Calculated properties

Task: estimate the optB86b-vdW on r2SCAN geometries result for dissolved K in NbC in Fm-3m (rich limits set by the pure elements or spontaneous vacancies, ignoring other compounds) (remark: the same calculation in r2SCAN missed its lab check; may not be converged with the cell's size; this route is in doubt).
Answer: activation energy for Nb-vacancy-mediated diffusion at equilibrium under Nb-rich conditions, referenced to the most stable site 7.18 eV and equilibrium activation energy for diffusion by the Nb vacancy mechanism, relative to its most stable site (C-rich limit) 7.05 eV

Task: estimate the PBEsol ΔSCF on r2SCAN geometries result for the H(i)–Na(Ca) center in calcium fluoride (CaF2) in Fm-3m, No. 225 (charge 0, atom: F with 1 H at 1.13 Å, 1 F at 2.26 Å, 3 Ca at 2.48 to 2.52 Å and 1 Na at 2.54 Å, 1.1 Å from the defect) (remark: such values missed their lab check, which had only other elements).
Answer: change in fluorine 1s binding energy from its perfect-crystal value 1.82 eV

Q: What does a mean-field microkinetic model on r2SCAN+rVV10//rev-vdW-DF2 (worse than guessing on published processes) give for thermal ALD of ZrSi2 on Si-terminated ZrSi2(021) (axes c < a < b) from ZrCp2Cl2, then SiH4 (doses: 10 Pa for 2 s then 100 Pa for 10 s, with 5 s purges) (remark: this model missed its lab check; the model has no sink for the precursor's carbon, so any that stays limits growth; no growth of ZrSi2, with solid SiC favoured; that may be false, as this functional puts deposition too far uphill)?
A: The net Si gain per ALD cycle at a substrate temperature of 400 °C is 0.00 atoms/nm² and the net Zr gain per ALD cycle at a substrate temperature of 400 °C is 0.00 atoms/nm².

Q: What does PBEsol ΔSCF on r2SCAN+rVV10 geometries give for an F atom (bonded to 2 Al of the surface; F-surface Al 1.90 to 1.91 Å) of reacted F2 (split into 2 × F (on Al)) on amorphous Al2O3 with 7.2 F per nm² (coverage 0.90 per nm²) (remark: not checked against measurements; one small patch, and a learned potential made the glass; the surface is metastable, as it has a lower form; other products may be lower)?
A: The F 1s core-level shift with respect to F bound to another F in gaseous F2 is -5.22 eV.

Task: estimate the RPA@PBEsol//r2SCAN+rVV10 result for the reaction NH2(surface) + HBr(g) → Br(surface) + NH3(g) on (10-10) surface of AlN, capped with one NH2 per top-layer Al and one H per top-layer N, in which 6.5 NH2 per nm² have been replaced by Br (lateral cell area of 0.93 nm²) (remark: not checked against measurements).
Answer: cumulative average reaction energy up to this coverage, starting from zero -0.64 eV

Task: estimate the RPBE//rev-vdW-DF2 result for the reaction Ni2Al3(s) + NiCp2(g) → 3 NiAl(s) + 15/2 C(s) + 5/2 CH4(g) (remark: this method missed its lab check, putting depositions too far uphill).
Answer: electronic energy of reaction -5.18 eV, Gibbs free energy change at 200 °C for gaseous reactants and products each at 1 bar -5.90 eV, Gibbs free energy change at 300 °C for gaseous reactants and products each at 1 bar -6.04 eV and Gibbs free energy change at 400 °C for gaseous reactants and products each at 1 bar -6.17 eV

Q: What does optB88-vdW//rev-vdW-DF2 give for the TiSi2(131) surface step CH3O(ad) → CH3(ad) + O(ad) (Strukturbericht C54, Si/Ti-terminated, cell edges a < b < c) (remark: not checked against measurements)?
A: The reaction energy with each species adsorbed separately is -1.13 eV.

Task: estimate the HSE06 ΔSCF on r2SCAN+rVV10 geometries result for an F atom (in C5HF6O2; bonded to C; F-C 1.31 Å; one of 2 alike) of reacted hexafluoroacetylacetone (enol) (split into C5HF6O2 (on Ga and N) and H (on N)) on pristine GaN(10-10) (coverage 1.01 × 10¹⁴ cm⁻²) (remark: not checked against measurements; other products may be lower).
Answer: core-level F 1s binding-energy shift relative to F bonded to C in gaseous Hhfac, a mean over 3 such atoms -0.98 eV

Task: estimate the HSE06 result for Ni(B) in zincblende BN (charge -1, spin 1, about Cs symmetry, nucleus: B with 4 N at 1.51 to 1.59 Å, 2.59 Å from the atom with the most spin, mean of 2 alike).
Answer: ¹¹B nuclear quadrupole coupling eQV_zz/h -0.59 MHz, electric field gradient asymmetry parameter 0.38, net unpaired spin inside the atomic Voronoi polyhedron 0.003 electrons, s-orbital spin population in the atom's PAW sphere -0.001 electrons and atomic p spin population ρ_p (PAW sphere) -0.003 electrons

Q: What does ωB97M-V//r2SCAN+rVV10 with a CCSD(T) cluster correction give for the reaction O-SbCl2* + H2O + H2O → O-SbCl(OH)* + HCl + H2O (co-reactant's ligand exchange; following O-H* + SbCl3 → O-SbCl2* + HCl; the grafted Sb is bonded to one O of the surface) on α-cristobalite SiO2(101) surface with a single-silanol density of 4.9 nm⁻² (1.63 nm² slab cell) (remark: not checked against measurements)?
A: The co-adsorption energy of both molecules before reaction, negative if bound is -1.15 eV, the energy of reaction between isolated reactants and isolated products is 0.53 eV, the pre-desorption reaction energy, from separated reactants to adsorbed products is -0.56 eV and the combined desorption energy of both gas-phase products is 1.09 eV.

Q: What does TASK on r2SCAN geometries give for α-Ga2O3 (R-3c) with Zr on 1.56% of the Ga sites (6.5×10²⁰ cm⁻³) (periodic array of neutral dopants, at the undoped r2SCAN lattice, no spin-orbit coupling) (remark: not checked against measurements)?
A: The ΔE_VBM (doped minus undoped, host cores aligned) is -0.029 eV, the spectral weight retained by the valence band edge is 97 %, the zirconium character of the valence band edge is 0.0 %, the ΔE_C on doping (host-core aligned) is 0.020 eV, the unfolded spectral weight of the conduction band minimum is 98 % and the fraction of the conduction band edge state on zirconium is 0.2 %.

Task: estimate the LAK on r2SCAN geometries result for a Zn atom (bonded to 4 O; 3.21 Å from the defect) at an O vacancy holding one H (charge +1; as H on metal; the missing O was bonded to 2 Ga and 1 Zn; nearest metals Zn at 1.9 Å, Ga at 2.0 Å, Ga at 2.4 Å, Zn at 3.2 Å and Ga at 3.3 Å) in non-crystalline Ga-Zn oxide of metal composition Ga:Zn = 1:2 (remark: such values missed their lab check; a learned potential made the glass).
Answer: ⁶⁷Zn quadrupolar coupling constant C_Q 32.3 MHz

Q: What does HSE06 ΔSCF on r2SCAN geometries give for an O atom (neighbours Ga at 1.85 Å (which has 4 O), Ga at 1.87 Å (4 O), Zn at 2.07 Å (5 O); 2.59 Å from the defect) at interstitial H (charge -1; as H on metal; nearest metals Zn at 1.7 Å, Zn at 1.7 Å, Ga at 2.6 Å, Ga at 3.0 Å and Zn at 3.4 Å) in amorphous Ga-Zn oxide (Ga:Zn = 1:1) (remark: not checked against measurements; a learned potential made the glass; the structure isn't a minimum in HSE06; usually not the lowest form at this charge; without the cell's charged background, about 0.2 eV higher per unit of positive charge)?
A: The oxygen 1s core-level binding energy minus its mean value in the film without defects is 0.07 eV.

Task: estimate the r2SCAN+rVV10 result for the reaction H(surface) + HF(g) → F(surface) + H2(g) on H-terminated Ge(111) (one H per top Ge atom) with 2.4 H per nm² replaced by F (lateral cell area of 1.25 nm²) (remark: this method missed its lab check on metals).
Answer: cumulative average reaction energy up to this coverage, starting from zero -0.40 eV and incremental reaction energy, averaged from 0.8 per nm² up to this coverage -0.39 eV

Task: estimate the RPBE//rev-vdW-DF2 result for the reaction TiCpCl2* → TiCl2* + (Cp)* on Si/Ti-terminated Ti5Si3(0001) (remark: the program warned about an electronic state; an adsorbate's ring lies on the surface, and has nearly left its metal).
Answer: forward activation barrier from the adsorbed reactant 0.76 eV

Task: estimate the detailed balance with unit sticking on r2SCAN+rVV10//rev-vdW-DF2 result for adsorbed CH3CH(CH3)OH on Pt(111) (remark: the same calculation in rev-vdW-DF2 missed its lab check on binding energies).
Answer: log₁₀ of the desorption rate coefficient in s⁻¹ at 200 °C 6.9, log₁₀ of the desorption rate coefficient in s⁻¹ at 300 °C 8.5 and log₁₀ of the desorption rate coefficient in s⁻¹ at 400 °C 9.6

Q: What does HSE06-D3(BJ)//r2SCAN+rVV10 with a ωB97M-V cluster correction give for the etch step (*Si)3Si(OH) + HF(g) + H2O(g) → (*Si)3SiF + H2O(g) + H2O(g) (HF replacing OH, with H2O as the proton's relay) on OH/Si(111) at 1 ML coverage (one OH on every topmost Si) (periodic slab with a lateral area of 1.15 nm²) (remark: not checked against measurements)?
A: The co-adsorption energy of the two reactant molecules (negative if bound) is -1.52 eV, the E(separated products) − E(separated reactants) is -0.30 eV, the energy change on forming the adsorbed products from the separated reactants is -1.40 eV and the desorption energy E_des of both gas-phase products is 1.10 eV.

Q: What does LAK on r2SCAN geometries give for an O atom (bonded to 2 Ga and 1 Zn; 2.62 Å from the defect) at an O vacancy holding one H (charge -1; as H on metal; the missing O was bonded to 3 Ga; nearest metals Ga at 1.2 Å, Ga at 1.8 Å, Ga at 2.8 Å, Ga at 2.9 Å and Zn at 3.5 Å) in non-crystalline Ga-Zn oxide of metal composition Ga:Zn = 2:1 (remark: such values missed their lab check; a learned potential made the glass; metals trap two of the electrons)?
A: The ¹⁷O quadrupole coupling C_Q (eQV_zz/h) is 5.04 MHz.

Q: What does PBEsol on HSE06 geometries give for the Zn(Ga)–Cd(Ga) center in gallium phosphide (GaP) (charge -1, spin 1/2, about Cs symmetry, nucleus: P with 3 Ga at 2.33 to 2.35 Å and 1 Cd at 2.51 Å, 4.07 Å from the atom with the most spin) (remark: the isotropic part lacks core polarization; in a test radical the isotropic part was over 25% off the all-electron value)?
A: The ³¹P Fermi contact hyperfine constant is 31.9 MHz and the anisotropic part of the ³¹P hyperfine tensor, (A∥ − a_iso)/2 is 27.5 MHz.

Q: What does HSE06 on r2SCAN geometries give for a Zn atom (bonded to 4 O; 3.77 Å from the defect) at an O vacancy holding two H (charge 0; as two H on metals; the missing O was bonded to 4 Zn; nearest metals Zn at 1.6 Å, Zn at 2.1 Å, Zn at 2.1 Å, Zn at 2.7 Å and Zn at 3.5 Å) in amorphous Ga-Zn oxide (Ga:Zn = 1:5) (remark: such values missed their lab check; a learned potential made the glass; includes a lasting rearrangement of the glass; the sign means little, as η is near 1)?
A: The ⁶⁷Zn quadrupolar coupling constant C_Q is -18.5 MHz.

Q: What does harmonic transition-state theory on optB88-vdW//rev-vdW-DF2 give for the reaction Ni(EtCp)2* → Ni(cyclo[C(CHCH3)CHCHCHCH])(EtCp)* + H* on Al/Ni-terminated NiAl(110) precovered with 7.3 CH3 per nm² (simulation cell of 1.64 nm² in the surface plane) (remark: the same calculation in rev-vdW-DF2 missed its lab check on clean surfaces' barriers; may be too fast, as any rise to the separated fragments isn't counted)?
A: The decadic logarithm of the forward rate coefficient in s⁻¹ at 200 °C is 2.2, the decadic logarithm of the forward rate coefficient in s⁻¹ at 300 °C is 4.0, the decadic logarithm of the forward rate coefficient in s⁻¹ at 400 °C is 5.3 and the common logarithm of the reaction probability per surface collision from the gas phase at 300 °C, layer blocking not included is -6.9.

Q: What does r2SCAN+rVV10 on r2SCAN geometries give for interstitial Cr in a-SiN:H with 20 at.% H (averaged over cells with only the lowest-energy site of each counted) (remark: not checked against measurements; the glass is a bond-switching model; the guest binds to a flaw of the glass in some cells)?
A: The ε(+/2+) − E_v is 1.47 eV and the ε(0/+) − E_v is 1.51 eV.

Q: What does ωB97M-V/C-PCM//B3LYP-D4 give for the Si-Si bond-breaking attack of NH2O⁻(aq) on the Si(SiH3)3-SiH3 cluster model of silicon (3 additional explicit H₂O, etchant at 1 mol L⁻¹, associative reaction path) (remark: this method missed its lab check; the change with temperature is unreliable)?
A: The per-bond log10 TST rate (rate in s⁻¹) for 1 M etchant at T = 80 °C is -0.7.

Q: What does PBE0-D3(BJ)//ωB97X-D3(BJ) give for the gas-phase insertion Ti(N(CH3)2)2Cl2 + SiCl2 → Ti(N(CH3)2)2(SiCl3)Cl (remark: the same calculation in ωB97M-V missed its lab check on transition metals' reaction enthalpies)?
A: The Δ_rH(298 K) is -105.0 kJ mol⁻¹.